DFT results

[r2SCAN+rVV10] Pca2₁ HfO2 with 6.25% Gd on cation sites, compensated by vacancies on 1.56% of O sites, Hf30Gd2O63 SQS supercell, one configuration, matched to the polar phase's (001) plane at +1% biaxial strain, own lowest-energy orientation: mean Bader charge on Gd atoms = 2.20 e, mean Bader charge on Hf atoms = 2.73 e, mean Bader charge on O atoms = -1.37 e